Simulation summary

formula	space group	case	method	remark	result	experimental value
antifluorite K2S(111) slab	-	8.6 Å thick layer	r²SCAN	-	theoretical band gap 2.5 eV	-
ordered Sn0.5Ge0.5O2	#65	-	GGA-PBEsol	-	mean atomic volume 11 A^3/atom	-
ordered W0.5Mo0.5Se1.5Te0.5	#26	-	PBE+D3(BJ)	-	unit-cell edge length a 3.337 angstrom; b lattice parameter 5.762 angstrom; c-axis length 13.10 angstrom; mass density 8.497 g/cm³; avg. NN distance r_NN 2.561 angstrom; mean layer spacing 6.548 angstrom	-
Au2S3	Fdd2	(010) surface, 7.2 Å film	HSE06@PBE	-	ionisation energy 5.7 eV	-
Mg3Zn2O5	C2/m	-	SevenNet-0 (machine-learned potential)	-	ΔE_f -2.2 eV atom⁻¹	-
ZrTiCoSi2(100) slab	#119	5.6 Å thick layer	r²SCAN	doubtful: it includes the strain energy of another functional's geometry	surface energy σ 1.9 J/m^2	-
Ti2SiGe	P-6m2	(11-20) surface, 5.2 Å film	LDA	doubtful: it includes the strain energy of another functional's geometry	surface energy σ 2.0 J/m^2	-
InAlN2	P3m1	(11-20) surface, 5.0 Å film	r²SCAN	-	ionisation energy 5.3 eV	-
ordered Hg0.4Zn0.6S(11-20) slab	#160	5.9 Å thick layer	GGA-PBEsol	-	surface energy σ 0.4 J/m^2	-
ordered SnSi1.5Ge1.5C	#1	In on the Sn site (site 1 of 2), sublattice concentration 1/6	GGA-PBE	-	substitutional energy -0.1 eV	-
ordered Ge0.5Si0.5O2(001) slab	#13	9.3 Å thick layer	r²SCAN	-	surface energy σ 1.7 J/m^2	-
VSeO4	P21/c	Cl substituting for O (next to 1 Se and 1 V), 6.25% Cl	HSE	doubtful	theoretical widest band gap in the vicinity of the Fermi level 0.986 eV	-
ordered In0.4Al0.6P0.6As0.4	#160	-	GGA-PBEsol	-	mean atomic volume 23 A^3/atom	-
B20 CrSi(001) slab	-	4.5 Å thick layer	LDA	-	electron work function 4.8 eV	CrSi (P213): work function = 3.47 eV (298 K)
ordered Sn0.25Ge0.75S0.25Se0.75	#160	two-dimensional crystal, 2-layer-thick film	rev-vdW-DF2	-	energy of cleavage 1.2 J/m^2	-
Cu4IBr3	P-43m	-	GGA-PBEsol	-	mass density 5.621 g/cm³; avg. NN distance r_NN 2.449 angstrom; unit-cell edge length a 5.681 angstrom; mean I–neighbor distance (4 nearest neighbors) 2.530 angstrom; mean Br–neighbor distance (4 nearest neighbors) 2.438 angstrom	-
GeCSi2O8	P3	-	GGA-PBEsol	doubtful: it includes the strain energy of another functional's geometry	ΔE_f -2.0 eV atom⁻¹	-
Mg6AuAg	P4/mmm	neutral Ag vacancy, 32-atom cell	GGA-PBEsol	-	DOS near E_F (about ±0.4 eV) 0.340 states/eV per atom	-
KCuNb2O6	R32	-	r²SCAN	doubtful	m_h* (harmonic average over directions) 3.861 m_e	-
ordered Ga0.6Al0.4As0.2Sb0.8	#44	-	HSE	-	theoretical widest band gap in the vicinity of the Fermi level 1.081 eV; theoretical E_LUMO − E_HOMO 1.081 eV	-
NiRu3Al4	Im-3m	-	PW91	doubtful	DOS near E_F (about ±0.4 eV) 0.524 states/eV per atom	-
FeNiB	Fmmm	-	PET-OMat-S (machine-learned potential)	-	mean atomic volume 9 A^3/atom	-
HfNbO4	#115	-	GGA-PBEsol	-	mean atomic volume 11 A^3/atom	-
Ca3In2As4	Pnnm	-	PET-MAD-S 1.6 (machine-learned potential)	-	mean atomic volume 26 A^3/atom	-